First-principles data

When magnesium carbodiimide (MgCN₂) (No. 166) ((112̄0) biaxial strain, ε = -1%) is calculated with LDA, the V/N is 10 A^3/atom.
When CdHgSeTe (No. 156) (-1.2% axial strain in the [11̄00] direction) is calculated with Stillinger-Weber (force field), the V/N is 31 A^3/atom.